Simulation summary

Task: estimate the r²SCAN + Landauer transport result for 11 atomic planes of B1 TaN(111), Ta-terminated, between CsCl-type RuAl(110) electrodes (layers given from bottom to top, coincidence supercell of 8:12:8 surface cells, strain ≤ 3%, close-packed directions rotated by 7° then 7° from one crystal to the next) (remark: this method missed its lab check on sharp joins of pure metals; an idealized interface; a layer is distorted or partly rebuilt; it has moments that may be an artifact).
Answer: specific resistance 4.48 fΩ m², mean electron reflection probability 85.9 % and Landauer conductance per area 0.1915 ×10¹⁵ S/m²

Task: estimate the PBEsol + Landauer transport result for the Σ11 (110)/(-7 -7 12)[1-10] asymmetric tilt grain boundary in bcc W (remark: the same calculation in r2SCAN missed its lab check).
Answer: specific resistance 1.75 fΩ m², mean electron reflection probability (incident from the (110) grain) 60.3 %, mean electron reflection probability (incident from the (-7 -7 12) grain) 62.2 % and Landauer conductance per area 0.3495 ×10¹⁵ S/m²

Task: estimate the PBEsol + SOC + Landauer transport result for the fcc Al(111) / CsCl-type IrAl(110) junction (listed from the bottom up, matched at 13:7 surface cells, strained by up to 1.1%, close-packed rows parallel) (remark: the same calculation in r2SCAN missed its lab check on sharp joins of pure metals; an idealized interface).
Answer: specific resistance 3.65 fΩ m², mean electron reflection probability (incident from the lower Al) 88.2 %, mean electron reflection probability (incident from the upper IrAl) 40.1 % and Landauer conductance per area 0.1756 ×10¹⁵ S/m²

Task: estimate the r²SCAN + Landauer transport result for the body-centred cubic W(110) / melt-quenched TaN / body-centred cubic W(110) structure with a TaN thickness near 10 Å (mean of 3 small-cell samples, bottom→top, close-packed rows parallel) (remark: this method missed its lab check on sharp joins of pure metals; a learned potential made the glass).
Answer: specific resistance 5.06 fΩ m²